[LAK on r²SCAN geometries] low-density a-InGaZnO₄ model with ρ = 5.24 g·cm⁻³, O atom (bonded to 1 In, 1 Ga and 1 Zn; 3.38 Å from the defect) at an O vacancy (charge 0; the missing O was bonded to 2 In and 2 Zn; nearest metals In at 1.5 Å, Zn at 2.3 Å, In at 2.3 Å, Zn at 3.3 Å and Ga at 3.4 Å) (remark: such values missed their lab check; a learned potential made the glass): oxygen-17 quadrupolar coupling C_Q = 5.55 MHz
[r²SCAN] amorphous In-Ga-Zn oxide (In:Ga:Zn = 2:1:1), O atom (bonded to 2 In and 2 Zn; 3.89 Å from the defect) at interstitial H (charge +1; as a hydroxyl; nearest metals Zn at 2.5 Å, Ga at 2.5 Å, In at 2.6 Å, Ga at 2.7 Å and In at 2.8 Å) (remark: such values missed their lab check; a learned potential made the glass): oxygen-17 quadrupolar coupling C_Q = 2.08 MHz, quadrupole asymmetry parameter η = 0.84
[HSE06 on r²SCAN geometries] amorphous GaZnO_x (Ga/Zn = 1/5), O atom (bonded to 1 Ga and 2 Zn; 3.86 Å from the defect) at interstitial H (charge +1; as a hydroxyl; nearest metals Zn at 2.4 Å, Zn at 2.4 Å, Zn at 2.6 Å, Zn at 2.8 Å and Zn at 2.8 Å) (remark: such values missed their lab check; a learned potential made the glass; includes a lasting rearrangement of the glass): oxygen-17 quadrupolar coupling C_Q = -2.69 MHz
[LAK on r²SCAN geometries] amorphous indium gallium zinc oxide with an atomic ratio of In:Ga:Zn = 1:3:2, O atom (neighbours Ga at 1.89 Å (which has 4 O), Zn at 1.97 Å (4 O), Ga at 2.01 Å (5 O), In at 2.23 Å (5 O); 3.13 Å from the defect) at an O vacancy (charge +2; the missing O was bonded to 2 In and 1 Zn; nearest metals In at 2.2 Å, In at 2.5 Å, Zn at 2.7 Å, Ga at 3.4 Å and Ga at 3.5 Å) (remark: such values missed their lab check; a learned potential made the glass; includes a lasting rearrangement of the glass): oxygen-17 quadrupolar coupling C_Q = -1.88 MHz, quadrupole asymmetry parameter η = 0.57
[LAK on r²SCAN geometries] amorphous GaZnO_x (Ga/Zn = 1/1), O atom (bonded to 1 Ga and 3 Zn; 2.93 Å from the defect) at interstitial H (charge -1; as H on metal; nearest metals Zn at 1.7 Å, Zn at 1.9 Å, Zn at 2.3 Å, Zn at 2.8 Å and Zn at 3.0 Å) (remark: such values missed their lab check; a learned potential made the glass; usually not the lowest form at this charge; includes a lasting rearrangement of the glass): oxygen-17 quadrupolar coupling C_Q = 2.28 MHz
[r²SCAN with semicore states] amorphous indium gallium zinc oxide with an atomic ratio of In:Ga:Zn = 5:1:3, O atom (bonded to 2 In and 1 Zn at 1.98 to 2.12 Å), quenched structure 4, no defects (remark: such values missed their lab check; a learned potential made the glass): oxygen-17 quadrupolar coupling C_Q = 5.64 MHz
[LAK on r²SCAN geometries] amorphous InGaO_x (In/Ga = 1/2), O atom (bonded to 2 In and 1 Ga; 3.73 Å from the defect) at interstitial H (charge +1; as a hydroxyl; nearest metals Ga at 2.5 Å, In at 2.6 Å, In at 2.6 Å, In at 2.9 Å and In at 2.9 Å) (remark: such values missed their lab check; a learned potential made the glass; includes a lasting rearrangement of the glass): oxygen-17 quadrupolar coupling C_Q = 4.52 MHz
[r²SCAN] amorphous In-Ga-Zn oxide (In:Ga:Zn = 4:2:3), O atom (bonded to 3 In and 1 Zn; 3.78 Å from the defect) at interstitial H (charge +1; as a hydroxyl; nearest metals Zn at 2.5 Å, In at 2.6 Å, In at 2.9 Å, In at 3.1 Å and Ga at 3.2 Å) (remark: such values missed their lab check; a learned potential made the glass): oxygen-17 quadrupolar coupling C_Q = 2.55 MHz, quadrupole asymmetry parameter η = 0.46